DFT results

| compound | space group | system | functional | density of states within about 0.4 eV of the Fermi energy [states/eV per atom] |
|---|---|---|---|---|
| AlCNW | P3m1, trigonal | neutral missing W atom, 36-atom host supercell | r2SCAN | 0.305 |